DFT results

crystal; space group; theory; result
tetragonal V3WMn2; No. 123; r2SCAN; "minimum vanadium–manganese bond distance d_min 2.58 angstrom; minimum vanadium–tungsten bond distance d_min 2.63 angstrom"
hexagonal K3YTe2O9; No. 194; r2SCAN; "number of electrons in occupied 5p states per Te atom 1.3; tellurium 5p band centre (filled states only, valence band top at zero) -5.07 eV; number of electrons in occupied 2p states per O atom 5.0; oxygen 2p band centre (filled states only, valence band top at zero) -2.11 eV"